Calculated properties

- gaseous MoSCl2, name: dichlorosulfidomolybdenum: PBE0-D3(BJ)//ωB97X-D3(BJ) (remark: the singlet is spin-contaminated, so the true gap is probably about twice this) electronic energy of the singlet relative to the triplet 0.31 eV
- NbH3Cp2 adsorbed on Si-terminated NbSi2(10-12) precovered with 4.9 I per nm², slab cell with a surface area of 2.05 nm²: rev-vdW-DF2 (remark: this method missed its lab check on clean surfaces; the surface itself rearranges) adsorption energy (negative if bound) -1.11 eV, change in adsorption energy from the clean surface (positive if weaker) 0.40 eV
- elementary step HF_ad → F_ad + H_ad on the Ru(0001) surface in the presence of 3.9 coadsorbed CO per nm², slab cell with a surface area of 1.02 nm²: RPBE//rev-vdW-DF2 (remark: not checked against measurements) reaction energy (each species adsorbed separately) -0.57 eV
- amorphous HfO2 with 6.7 OH/nm², reaction O-H* + Hf(NMe2)4 → O-Hf(NMe2)3* + HNMe2 (Hf(NMe2)4 = tetrakis(dimethylamido)hafnium) at a full inhibitor layer of acetylacetone (enol) (bound by Hacac + OH* → C5H7O2* + H2O; 3.3 per nm²), less one molecule per cell,, in-plane cell area 1.19 nm²: r²SCAN+rVV10 (remark: not checked against measurements; a surface atom is drawn up, over an unknown barrier; one patch of a glass that a learned potential made) reaction energy (from the separated reactants to the adsorbed products) -0.38 eV, reaction energy (from the separated reactants to the separated products) 0.25 eV